Calculated properties

crystal & space group & system & theory & remark & result \\
\hline
CaBe4CN2 & P-3m1 & - & diffusion Monte Carlo on cohesion (with LDA's fixed nodes, against r2SCAN) & - & DMC correction to the cohesive energy -0.26 eV per atom \\
Y$_{4}$B & R-3m & - & r2SCAN & - & calculated density 4.21 g/cm^3; ΔE vs. competing phases 189 meV atom⁻¹; cohesive energy (E$_{coh}$) 4.53 eV per atom; N(E$_{F}$) 0.68 per eV per atom \\
YAuRu$_{2}$O$_{6}$ & P2$_{1}$/c & - & r2SCAN & - & calculated density 7.91 g/cm^3; ΔE vs. competing phases 99 meV atom⁻¹; cohesive energy (E$_{coh}$) 5.36 eV per atom; N(E$_{F}$) 0.17 per eV per atom \\
LaGe$_{3}$N$_{5}$ & P2$_{1}$2$_{1}$2$_{1}$ & - & r2SCAN & - & calculated density 5.84 g/cm^3; cohesive energy (E$_{coh}$) 4.96 eV per atom \\
ZrGe & Cmcm & - & r2SCAN & - & magnetic moment per atom 0.00 μ_B/atom \\
Mg$_{3}$NbO$_{5}$ & P1 & - & r2SCAN & - & average volume per atom 10.3 Å³/atom \\
In$_{2}$WO$_{3}$ & P-1 & nonmagnetic calculation & r2SCAN & - & average volume per atom 17.8 Å³/atom \\
Na$_{2}$RuTaO$_{6}$ & P2$_{1}$/c & (100) facet & r2SCAN & may be polar & surface energy σ 1.19 J m-2 \\
UPt$_{3}$ & Pm-3m & - & r2SCAN & - & magnetic moment per atom 0.55 μ_B/atom \\
SrAl$_{2}$ & I4$_{1}$/amd & - & the learned potential PET-MAD, at its own relaxed structure and not DFT's & - & mean atomic volume of the MLFF-optimized structure 27.37 Å³/atom; MLIP formation energy (MLIP-relaxed structures) -0.263 eV per atom; machine-learned force field energy above the hull of competing phases at MLFF-optimised geometries 38 meV atom⁻¹ \\
Ba$_{3}$V$_{2}$O$_{7}$ & I4/mmm & - & r2SCAN+U & - & calculated density 6.17 g/cm^3; ΔE vs. competing phases 52 meV atom⁻¹ \\
YZr$_{2}$Te$_{3}$ & P6$_{3}$/mmc & - & r2SCAN+rVV10 & - & calculated density 7.08 g/cm^3; ΔE vs. competing phases 77 meV atom⁻¹; cohesive energy (E$_{coh}$) 5.16 eV per atom; N(E$_{F}$) 0.30 per eV per atom \\